DFT (r2SCAN) run on Ca₃Mn₃N₅ [P1̄, triclinic] finished: elastic constant C45 = 2.9 GPa, elastic constant C46 = -10.6 GPa, elastic constant C56 = -5.7 GPa